Calculations on Mg<sub>Si</sub>–H<sub>i</sub> in low quartz (silicon(IV) oxide) (total magnetic moment 1 μB for q = 0 and 0 μB for q = -1) with r2SCAN meta-GGA (remark: such energies were too low in their lab check) yield a vertical emission energy if radiative (electron capture at charge 0) of 4.33 eV, a vertical photoionization energy (electron release from charge -1) of 6.02 eV, a vertical emission energy if radiative (hole capture at charge -1) of 0.59 eV and a vertical photoionization energy (hole release from charge 0) of 2.28 eV.
Calculations on the AbA BaC structure of the antiparallel (AP) bilayer with MgCl<sub>2</sub> above H-MoTe<sub>2</sub> (stacking listed bottom to top, anions in uppercase, layers strained to a common in-plane lattice constant) with HSE06-D3(BJ) on r2SCAN+rVV10 geometries (remark: not checked against measurements) yield an electrostatic potential step (vacuum above minus below) of 130.5 mV.
With RPBE//PBE0-D3(BJ), we obtain for the gas-phase reaction Al(acac)I2 → AlI2 + acac (acac: acetylacetonate) (remark: not checked against measurements) a reaction enthalpy at 298 K of 471.3 kJ/mol.
With r2SCAN with HSE06 band edges, we obtain for Ga<sub>Ca</sub> in cubic calcium difluoride (remark: such peaks were too low in GaN; this method missed its lab check on levels) an emission peak if radiative (hole capture at charge -1) of 3.35 eV.
With transition-state theory on HSE06-D3(BJ)//r2SCAN+rVV10, we obtain for the reaction OH* + OctPO3H2 → C8H18O3P* + H2O (OctPO3H2 = octylphosphonic acid) on a-Al<sub>2</sub>O<sub>3</sub> (7.2 OH/nm²) (surface cell area 2.22 nm², p = 10 Pa) (remark: r2SCAN+rVV10 missed its lab check on sticking probabilities; no saddle was found; one patch of a glass that a learned potential made; the path is probably at a poor site; the slab has a lower form; with estimated vibrations) a log10 of the reaction probability per collision (250 °C) of 0.0.
With HSE06 hybrid DFT, we obtain for Co on In's site in bixbyite In2O3 (Ia-3) (S6-symmetric In site, neutral) a distance from Co to O (the 6 nearest O) of 1.99 Å and a stretching force constant between Co and O (the 6 nearest O) of 2.6 eV/Å².
Calculations on a Ga atom (neighbours O at 1.83, 1.85 and 1.90 Å; nearest metal Zn at 2.87 Å; 1.69 Å from the defect) with the most spin in its sphere at an O vacancy (charge +1; the missing O was bonded to 1 In, 1 Ga and 1 Zn; nearest metals Ga at 1.7 Å, Zn at 1.9 Å, In at 2.3 Å, Ga at 2.8 Å and Ga at 3.3 Å) in amorphous InGaZnO4 of low density (5.53 g/cm³) with LAK on r2SCAN geometries (remark: a learned potential made the glass; this form is never the stable one in HSE06) yield a net s spin on the atom (in its PAW sphere) of 0.085 electrons, a net p spin on the atom (in its PAW sphere) of 0.098 electrons and a net d spin on the atom (in its PAW sphere) of 0.009 electrons.
Calculations on the Σ59 (3 3 10)[1-10] symmetric tilt grain boundary in bcc Nb with LAK + Landauer transport (remark: the same calculation in r2SCAN missed its lab check) yield a specific resistance of 0.790 fΩ m², a mean electron reflection probability of 59.8 % and a Landauer conductance per area of 0.7571 ×10¹⁵ S/m².
With harmonic transition-state theory on optB88-vdW//rev-vdW-DF2, we obtain for the dissociation of adsorbed Cp into adsorbed cyclo[CCHCHCHCH] and an adsorbed H atom on Mo(111) (remark: the same calculation in rev-vdW-DF2 missed its lab check on barriers) a log10 of the forward rate constant in s⁻¹ (200 °C) of 3.1, a log10 of the forward rate constant in s⁻¹ (300 °C) of 4.8, a log10 of the forward rate constant in s⁻¹ (400 °C) of 5.9 and a log10 of the backward rate constant in s⁻¹ (300 °C, per site at unit coverages) of 3.8.
With r2SCAN meta-GGA, we obtain for interstitial O at the Σ27 35.4° asymmetric GB (1 -4 1)/(-11 -4 5) in fcc Rh (number 2 of 146 candidate sites, most stable first, ranked by a machine-learned force field, solute areal density 1.09 nm⁻²) a shortest O-Rh distance of 1.96 Å, a Bader charge of the O solute of -0.89 e and a Voronoi volume of the O solute of 12.5 Å³.
With ωB97M-V/SMD//B3LYP-D4, we obtain for the SiH<sub>2</sub>(SiH<sub>3</sub>)-H + HO<sub>2</sub>⁻ reaction (aqueous Si-H oxidation, cluster model of Si) (microsolvated by 3 additional H2O, c(etchant) = 1 mol/L, oxidation in multiple steps) (remark: this method missed its lab check; the change with temperature is unreliable) a Gibbs energy barrier at 80 °C (largest rise from the reactants or any minimum reached first) of 93.5 kJ/mol and a log10 of the Eyring rate per bond in s⁻¹ (80 °C, 1 mol/L of etchant) of -1.0.
Calculations on a Zn atom (bonded to 4 O; 2.71 Å from the defect) at interstitial H (charge -1; as H on metal; nearest metals In at 1.8 Å, Ga at 2.6 Å, Zn at 2.7 Å, Zn at 2.7 Å and In at 2.7 Å) in amorphous In-Ga-Zn oxide (In:Ga:Zn = 2:1:1) with LAK on r2SCAN geometries (remark: such values missed their lab check; a learned potential made the glass; usually not the lowest form at this charge; includes a lasting rearrangement of the glass) yield a quadrupole coupling C_Q of ⁶⁷Zn of 18.3 MHz.
With rev-vdW-DF2, we obtain for dissociation of adsorbed CH<sub>2</sub> into adsorbed CH and an adsorbed H atom on Si-terminated PtSi(011) (axes b < a < c) a C-H distance in the transition state (breaking bond) of 1.88 Å, a magnitude of the transition state's imaginary frequency (rigid slab) of 938 cm-1, a net Bader charge on the adsorbate in the transition state of -1.37 e and a zero-point correction to the forward barrier of -0.17 eV.
Calculations on the H<sub>2</sub>* + O* → OH* + H* step on the Si-terminated (112) facet of tetragonal WSi<sub>2</sub> with optB88-vdW//rev-vdW-DF2 (remark: not checked against measurements; the surface itself rearranges) yield a reaction energy (each species adsorbed separately) of -0.89 eV.
With r2SCAN+rVV10, we obtain for the reaction Ga(CH3)2* → GaCH3* + CH3* (decomposition of an adsorbed fragment; the group's CH3 moves to a surface Ga atom that is three or more bonds from its site, and its Ga atom bonds to a surface N atom that is two bonds from its site) at two bonded surface atoms (Ga-H and N-Ga(CH3)2) on otherwise unpassivated GaN(10-10) surface (1.32 nm² surface cell) (remark: this method missed its lab check on barriers) an activation barrier of 0.20 eV and a reverse barrier of 0.40 eV.
Calculations on a Si_3≡Si• centre near the interface of SiO<sub>2</sub> on Si<sub>0.75</sub>Ge<sub>0.25</sub>(001) strained to Si (0.8 Å into the Si0.75Ge0.25 from interface 2, total charge -1, reaction: Si-H → H in one of that atom's back bonds) with r2SCAN meta-GGA (remark: one path at one site in one model; a carrier stays in the bands, so the reacting atoms have another charge; the same calculation in HSE06 missed its lab check) yield a forward barrier of 1.70 eV, a reverse barrier of 0.27 eV and a reaction energy (final less initial state) of 1.43 eV.
With B2GP-PLYP-D3(BJ)//ωB97X-D3(BJ), we obtain for the gas-phase dissociative electron attachment e⁻ + HfCpH3 → HfH3⁻ + Cp (remark: not checked against measurements; a ground state's spin is unsure) a thermochemical threshold energy at 0 K of 4.63 eV.
Calculations on a single Cu adatom at a close-packed step of W(110) with transition-state theory on r2SCAN+rVV10 (remark: this method missed its lab check on barriers; the slab's magnetism may be an artefact) yield a rate per path of descending the step by a hop (25 °C) of 1800 s⁻¹, a rate per path of descending the step by a hop (100 °C) of 100000 s⁻¹, a rate per path of descending the step by a hop (250 °C) of 1e+07 s⁻¹ and a rate per path of descending the step by a hop (400 °C) of 1.3e+08 s⁻¹.
With r2SCAN-D4/SMD//B3LYP-D4, we obtain for the wet chemical oxidation of the Si-Ge bond in SiGe (cluster model Si(GeH<sub>3</sub>)(OH)<sub>2</sub>-GeH<sub>3</sub>) by HO<sub>2</sub>⁻ in water (microsolvated by 3 additional H2O, c(etchant) = 1 mol/L, oxidation in multiple steps) (remark: this method missed its lab check) a Gibbs energy of the reactant complex relative to the separated reactants (25 °C) of -25.7 kJ/mol, a Gibbs energy of the first transition state relative to the separated reactants (Si-O forms, 25 °C) of 14.5 kJ/mol, a Gibbs energy of the intermediate relative to the separated reactants (adduct, 25 °C) of -13.5 kJ/mol, a Gibbs energy of the second transition state relative to the separated reactants (Ge-O forms, Si-Ge breaks, O-O breaks and H transfer, 25 °C) of -24.2 kJ/mol and a Gibbs energy of the product complex relative to the separated reactants (25 °C) of -473.0 kJ/mol.
With r2SCAN+rVV10, we obtain for the reaction MoCl5 → MoCl4* + Cl* at a full inhibitor layer of acetylacetone (enol) (bound by Hacac → C5H7O2* + ½ H2; 2.4 per nm²) on clean (111) facet of Pt (1.67 nm² supercell) (remark: not checked against measurements; a surface atom is drawn up, over an unknown barrier; the inhibitors move aside, over an unknown barrier) a reaction energy (from the separated reactants to the adsorbed products) of 0.15 eV.
Calculations on the reaction HfCp(OMe)3 → C8H13HfO3* + H* (by C-H scission; HfCp(OMe)3 = (cyclopentadienyl)trimethoxohafnium) at a full inhibitor layer of (dimethylamino)trimethylsilane (bound by SiMe3(NMe2) → SiC5H14N* + ½ H2; 1.9 per nm²) on clean (0001) facet of Ru (surface cell area 1.57 nm², p = 10 Pa) with transition-state theory on rev-vdW-DF2//r2SCAN+rVV10 (remark: not checked against measurements; assumes that the H is carried off; the inhibitors move aside, over an unknown barrier; with estimated vibrations) yield a log10 of the net rate per site in s⁻¹, ignoring competing reactions (150 °C) of -14.1, a log10 of the net rate per site in s⁻¹, ignoring competing reactions (250 °C) of -12.6 and a log10 of the net rate per site in s⁻¹, ignoring competing reactions (350 °C) of -11.5.
With ωB97M-V//ωB97X-D3(BJ), we obtain for the gas-phase proton-transfer reaction ScBr<sub>3</sub> + HCOOH → Sc(HCOO)Br<sub>2</sub> + HBr a Eckart tunneling factor at the highest transition state (100 °C) of 1, a Eckart tunneling factor at the highest transition state (200 °C) of 1, a Eckart tunneling factor at the highest transition state (300 °C) of 1 and a Eckart tunneling factor at the highest transition state (400 °C) of 1.
Calculations on the product complex of the gas-phase silylation Ir(C2H4)2Cp + SiH4 → Ir(C2H4)2(SiH3) + CpH (in the singlet electronic state) with PW6B95-D3(BJ)//ωB97X-D3(BJ) (remark: not checked against measurements) yield an enthalpy at 298 K relative to the separated reactants of -15.9 kJ/mol.
Calculations on gaseous Ti(NH2)⁺ (triplet, cation of: amidotitanium) with ωB97X-D3(BJ) yield a harmonic wavenumber (mode 1 of 6 in ascending order) of 526 cm-1, a harmonic wavenumber (mode 2 of 6 in ascending order) of 644 cm-1, a harmonic wavenumber (mode 3 of 6 in ascending order) of 736 cm-1, a harmonic wavenumber (mode 4 of 6 in ascending order) of 1589 cm-1, a harmonic wavenumber (mode 5 of 6 in ascending order) of 3516 cm-1 and a harmonic wavenumber (mode 6 of 6 in ascending order) of 3592 cm-1.
With transition-state theory on rev-vdW-DF2//r2SCAN+rVV10 (no better than guessing on published processes), we obtain for the initial uptake of (cyclopentadienyl)tris(dimethylamido)hafnium with no inhibitor on bare C54-TiSi<sub>2</sub>(001) surface relative to amorphous SiO<sub>2</sub> (OH density 4.1 nm⁻²) (precursor pressure of 10 Pa) (remark: this method missed its lab check on sticking probabilities; first steps on ideal surfaces, not a film's selectivity; one patch of a glass that a learned potential made; the slab has a lower form; this approach missed its lab check on selectivity; uptake on TiSi2(001) may be too high) a log10 of the uptake rate on TiSi2(001) over that on SiO2 (150 °C) of 0.0 and a log10 of the uptake rate on TiSi2(001) over that on SiO2 (250 °C) of -0.1.
With HSE06 hybrid DFT, we obtain for an O vacancy near the interface of a HfO<sub>2</sub> and SiO<sub>2</sub> bilayer on Si(001), HfO<sub>2</sub> outermost (interface 2: first SiO<sub>2</sub>/HfO<sub>2</sub> interface, depth in amorphous HfO<sub>2</sub>: 1.6 Å, nearest neighbors of site: 3 Hf) (remark: one site in one model; one charge is only metastable; the glass itself may hold the carrier; the defect moves or rebonds away from this site; this method missed its lab check) a transition level above valence band of Si (0/-1) of 2.06 eV, a transition level below conduction band of Si (0/-1) of -0.94 eV, a transition level above valence band of amorphous SiO2 (0/-1) of 5.57 eV, a transition level below conduction band of amorphous SiO2 (0/-1) of 1.91 eV, a transition level above valence band of amorphous HfO2 (0/-1) of 5.25 eV and a transition level below conduction band of amorphous HfO2 (0/-1) of 0.30 eV.
With r2SCAN+rVV10, we obtain for WS<sub>2</sub> (3 layers, stacked AbA BcB CaC) (site letters run upward, anions uppercase, external field D/ε0 measured along the upward normal, nuclei fixed, step = V<sub>above</sub> − V<sub>below</sub> in vacuum once the external field's own potential is taken out) (remark: not checked against measurements) an electrostatic potential step at 2 V/nm of 2951.1 mV.
With B2GP-PLYP-D3(BJ)//ωB97X-D3(BJ), we obtain for gaseous MoBr3⁺ (triplet, cation of: molybdenum tribromide) (remark: the singlet is spin-contaminated, so the true gap may differ much) an electronic energy of the singlet relative to the triplet of 0.24 eV.
With HSE06 on r2SCAN geometries, we obtain for an O atom (bonded to 1 In, 2 Ga and 1 Zn; 3.57 Å from the defect) at an O vacancy (charge +2; the missing O was bonded to 3 Ga; nearest metals Ga at 2.0 Å, Ga at 2.1 Å, Ga at 2.2 Å, Zn at 2.7 Å and Zn at 3.1 Å) in amorphous In-Ga-Zn oxide (In:Ga:Zn = 1:2:1) (remark: such values missed their lab check; a learned potential made the glass; the sign means little, as η is near 1) a quadrupole coupling C_Q of ¹⁷O of -1.70 MHz.
With HSE06 ΔSCF on r2SCAN+rVV10 geometries, we obtain for a surface Si atom (bonded to 3 Si, and to F of the adsorbate; 0.3 Å below the adsorbate-free surface's top heavy atom) beside reacted SiMe3F (split into C3H9Si (on Si) and F (on Si)) on bare Si(100) p(2×2) surface with tilted dimers (surface coverage 0.85 nm⁻²) (remark: its lab check passed, but had no case like this; other products may be lower) a core-level Si 2p3/2 binding energy (from the vacuum level of the adsorbate-free surface, calibrated to one measured line) of 105.32 eV and a core-level Si 2p3/2 binding-energy shift (relative to the substrate's own line) of 1.03 eV.
With r2SCAN meta-GGA, we obtain for Cu substituting for Ru at the Σ3 (112)[1-10] symmetric tilt grain boundary in CsCl-type RuAl (one solute atom per 0.87 nm²) (remark: not checked against measurements; the host has moments that may be an artifact) a Rice-Wang change in the work of separation per solute atom (negative if embrittling) (solute at its most stable site on either fracture surface) of -0.85 eV, a change in the work of separation per area (solute at its most stable site on either fracture surface) of -0.16 J/m² and a free-surface segregation energy from a substitutional site in bulk RuAl (negative if bound) (solute at its most stable site on either fracture surface) of -0.96 eV.
With ωB97X-D3(BJ), we obtain for gaseous TiCl(OH)2⁺ (singlet, cation of: chlorodihydroxotitanium) a Hirshfeld charge on the Ti atom of 0.99 e, a Hirshfeld charge on the Cl atom of 0.00 e and a Hirshfeld charge on each hydroxo ligand of 0.00 e.